r²SCAN+rVV10 predicts that Sc on S's site in free-standing monolayer 2H-WS2 (remark: not checked against measurements) has a charge-neutral formation energy using hcp scandium and alpha-sulfur as chemical-potential references of 2.32 eV.
rev-vdW-DF2 predicts that substitutional Ti at the Mo site in a freestanding 2H-MoS2 monolayer under a tensile biaxial strain of 4% (remark: a lower bound, as the guest's own compounds aren't counted; not checked against measurements) has an E_f(q = 0), Mo-rich, μ_Ti = μ(hcp Ti) of -0.79 eV and an E_f(q = 0), S-rich, μ_Ti = μ(hcp Ti) of -3.33 eV.
HSE06 predicts that paired Nb_Mo and O_Se substitutionals at adjacent sites in free-standing monolayer 2H-MoSe2 (remark: not checked against measurements) has a formation energy when neutral (from bcc Nb, O2 gas, bcc Mo and solid Se) of -2.00 eV.
r²SCAN+rVV10 gives Ni on W's site beside a vacancy of Se in free-standing monolayer 2H-WSe2 (remark: not checked against measurements) a formation energy when neutral (from fcc Ni, bcc W and solid Se) of 4.73 eV.
r²SCAN+rVV10 predicts that free-standing Janus MoSSe ML (2H) containing Ti at one Mo site (remark: not checked against measurements) has a zero-charge defect formation energy, elemental metal reservoirs hcp Ti and bcc Mo of -0.39 eV.